First-principles data

gaseous GeMe2F2⁺, doublet, cation of: difluorodimethylgermane by ωB97X-D3(BJ) -> zero-point energy 2.062 eV
gaseous Au(C2H4), name: (ethylene)gold by ωB97X-D3(BJ) -> zero-point energy 1.434 eV, lowest harmonic wavenumber 119 cm-1, highest harmonic wavenumber 3270 cm-1
gaseous SiI3⁺, singlet, cation of: triiodosilyl radical by ωB97X-D3(BJ) -> zero-point energy 0.100 eV
gaseous Si(vinyl)3, name: trivinylsilicon by ωB97X-D3(BJ) -> zero-point energy 3.494 eV
gaseous Ta(SiH3)F4, name: tetrafluoro(silyl)tantalum by ωB97X-D3(BJ) -> zero-point energy 0.917 eV
gaseous CoCl2Br⁻, quartet, anion of: bromodichlorocobalt by ωB97X-D3(BJ) -> zero-point energy 0.075 eV
gaseous InF3(OMe2), name: (dimethyl ether)trifluoroindium by ωB97X-D3(BJ) -> zero-point energy 2.388 eV
gaseous WF5(OtBu), name: (tert-butoxo)pentafluorotungsten by ωB97X-D3(BJ) -> zero-point energy 3.788 eV